{"formula": "alpha-Ga2O3", "sg": "R-3c", "case": "P on Ga's site, neutral, 1e20 defects/cm³", "xc": "r2SCAN + T-matrix and Boltzmann transport", "remark": "this method missed its lab check", "mean phonon-defect scattering rate from the mass change alone (1.5 THz) [ns⁻¹]": 0.071, "mean phonon-defect scattering rate from the mass change alone (2 THz) [ns⁻¹]": 0.23, "mean phonon-defect scattering rate from the mass change alone (3 THz) [ns⁻¹]": 1.3, "mean phonon-defect scattering rate from the mass change alone (4 THz) [ns⁻¹]": 6.9, "mean phonon-defect scattering rate from the mass change alone (6 THz) [ns⁻¹]": 29, "mean phonon-defect scattering rate from the mass change alone (8 THz) [ns⁻¹]": 40}
{"formula": "rutile stannic oxide", "case": "Ge substitutional on Sn, neutral, 1e20 defects/cm³", "xc": "HSE06 (partly with r2SCAN force constants) + T-matrix and Boltzmann transport", "remark": "the same calculation in r2SCAN missed its lab check", "mean phonon-defect scattering rate from the mass change alone (1.5 THz) [ns⁻¹]": 0.12, "mean phonon-defect scattering rate from the mass change alone (2 THz) [ns⁻¹]": 0.41, "mean phonon-defect scattering rate from the mass change alone (3 THz) [ns⁻¹]": 2.8, "mean phonon-defect scattering rate from the mass change alone (4 THz) [ns⁻¹]": 16, "mean phonon-defect scattering rate from the mass change alone (6 THz) [ns⁻¹]": 28, "mean phonon-defect scattering rate from the mass change alone (8 THz) [ns⁻¹]": 19}
{"formula": "gallium(III) arsenide", "case": "F substitutional on As, neutral, F relaxed off the site, like an interstitial beside a vacancy, 1e20 defects/cm³", "xc": "PBEsol (partly with r2SCAN force constants) + T-matrix and Boltzmann transport", "remark": "the same calculation in r2SCAN missed its lab check", "mean phonon-defect scattering rate from the mass change alone (0.5 THz) [ns⁻¹]": 0.0084, "mean phonon-defect scattering rate from the mass change alone (1 THz) [ns⁻¹]": 0.15, "mean phonon-defect scattering rate from the mass change alone (1.5 THz) [ns⁻¹]": 1.0, "mean phonon-defect scattering rate from the mass change alone (2 THz) [ns⁻¹]": 5.2, "mean phonon-defect scattering rate from the mass change alone (3 THz) [ns⁻¹]": 21, "mean phonon-defect scattering rate from the mass change alone (4 THz) [ns⁻¹]": 5.9}
{"formula": "magnesia", "case": "Ca substitutional on Mg, neutral, 1e20 defects/cm³", "xc": "HSE06 (partly with r2SCAN force constants) + T-matrix and Boltzmann transport", "remark": "the same calculation in r2SCAN missed its lab check", "mean phonon-defect scattering rate from the mass change alone (2 THz) [ns⁻¹]": 0.042, "mean phonon-defect scattering rate from the mass change alone (3 THz) [ns⁻¹]": 0.25, "mean phonon-defect scattering rate from the mass change alone (4 THz) [ns⁻¹]": 1.1, "mean phonon-defect scattering rate from the mass change alone (6 THz) [ns⁻¹]": 15, "mean phonon-defect scattering rate from the mass change alone (8 THz) [ns⁻¹]": 48, "mean phonon-defect scattering rate from the mass change alone (12 THz) [ns⁻¹]": 12}
{"formula": "gallium(III) phosphide", "case": "As substitutional on Ga, charge +2, no free-carrier scattering, 1e20 defects/cm³", "xc": "r2SCAN + T-matrix and Boltzmann transport", "remark": "this method missed its lab check on dopants that give free carriers", "mean phonon-defect scattering rate from the mass change alone (0.5 THz) [ns⁻¹]": 5.1e-05, "mean phonon-defect scattering rate from the mass change alone (1 THz) [ns⁻¹]": 0.00094, "mean phonon-defect scattering rate from the mass change alone (1.5 THz) [ns⁻¹]": 0.0061, "mean phonon-defect scattering rate from the mass change alone (2 THz) [ns⁻¹]": 0.031, "mean phonon-defect scattering rate from the mass change alone (3 THz) [ns⁻¹]": 0.54}
{"formula": "monoclinic hafnia", "case": "Nb substitutional on Hf, charge +1, no free-carrier scattering, 1e20 defects/cm³", "xc": "r2SCAN + T-matrix and Boltzmann transport", "remark": "this method missed its lab check on dopants that give free carriers; the host's anharmonic force constants fit less well than usual", "mean phonon-defect scattering rate from the mass change alone (1.5 THz) [ns⁻¹]": 0.26, "mean phonon-defect scattering rate from the mass change alone (2 THz) [ns⁻¹]": 0.88, "mean phonon-defect scattering rate from the mass change alone (3 THz) [ns⁻¹]": 6.1, "mean phonon-defect scattering rate from the mass change alone (4 THz) [ns⁻¹]": 24, "mean phonon-defect scattering rate from the mass change alone (6 THz) [ns⁻¹]": 38, "mean phonon-defect scattering rate from the mass change alone (8 THz) [ns⁻¹]": 50}
{"formula": "zinc(II) oxide", "case": "N substitutional on O, charge -1, no free-carrier scattering, 1e20 defects/cm³", "xc": "r2SCAN + T-matrix and Boltzmann transport", "remark": "this method missed its lab check on dopants that give free carriers", "mean phonon-defect scattering rate from the mass change alone (1.5 THz) [ns⁻¹]": 0.00073, "mean phonon-defect scattering rate from the mass change alone (2 THz) [ns⁻¹]": 0.0022, "mean phonon-defect scattering rate from the mass change alone (3 THz) [ns⁻¹]": 0.018, "mean phonon-defect scattering rate from the mass change alone (4 THz) [ns⁻¹]": 0.016}
{"formula": "ZnInGaO4", "sg": "R3m", "case": "Ca on Ga's site, ordered model, charge -1, no free-carrier scattering, 1e20 defects/cm³", "xc": "HSE06 (partly with r2SCAN force constants) + T-matrix and Boltzmann transport", "remark": "the same calculation in r2SCAN missed its lab check on dopants that give free carriers; the real, disordered material conducts heat much less well", "mean phonon-defect scattering rate from the mass change alone (0.5 THz) [ns⁻¹]": 0.00095, "mean phonon-defect scattering rate from the mass change alone (1 THz) [ns⁻¹]": 0.015, "mean phonon-defect scattering rate from the mass change alone (1.5 THz) [ns⁻¹]": 0.074, "mean phonon-defect scattering rate from the mass change alone (2 THz) [ns⁻¹]": 0.21, "mean phonon-defect scattering rate from the mass change alone (3 THz) [ns⁻¹]": 0.33, "mean phonon-defect scattering rate from the mass change alone (4 THz) [ns⁻¹]": 1.8}